At the r2SCAN with spin–orbit coupling level, triclinic C6H16B10 (space group P-1) shows a bandgap (r2SCAN, SOC included) of 4.52 eV.